MACE-MPA-0+D3(BJ) (machine-learned potential) run on cubic strontium titanate finished: E_form = -3.39 eV/atom [measured: formation enthalpy = -1672.4 kJ/mol (298 K)]